Calculated properties

Rh2CuAl3 [Cmmm] / PBEsol / E_form -0.79 eV per atom
Y3HfO [Pm-3m] / HSE06 (remark: doubtful: it includes the strain energy of another functional's geometry) / E_form -1.01 eV per atom
PbSn2ZnSeS3 [Cm] / HSE06 / E_form -0.54 eV per atom
Er2Ni2Sn [Immm] / PBEsol (remark: not the ground state) / E_form -0.59 eV per atom
SrCa3Cu [Pm-3m] / PET-OMAD-S (machine-learned potential) / E_form 0.00 eV per atom
Sb4GaPAs4 [R3m] / PBEsol / E_form 0.12 eV per atom
AgInSTe [I212121] / r2SCAN-L (remark: doubtful: it includes the strain energy of another functional's geometry) / E_form -0.43 eV per atom
LaYRu4 [F-43m] / vdW-DF-cx (remark: doubtful: it includes the strain energy of another functional's geometry) / E_form -0.17 eV per atom
NiAuCu2 [R3m] / PBEsol / E_form 0.12 eV per atom
Y6CrIn2N3 [C2/m] / LDA (remark: doubtful: it includes the strain energy of another functional's geometry) / E_form -1.14 eV per atom
TaRe3S4Se4 [P3m1] / rVV10 / E_form -0.36 eV per atom
Ba5AsP7 [Cm] / PET-OMat-S (machine-learned potential) / E_form -0.81 eV per atom
ZnHfN2 [I41/amd] / r2SCAN / E_form -1.19 eV per atom
BaRhZn2 [R-3m] / BEEF-vdW / E_form -0.37 eV per atom
SrCa2PbTeSe3 [Pm] / PBEsol / E_form -1.56 eV per atom
Cs2PbF6 [P-3m1] / LDA / E_form -2.64 eV per atom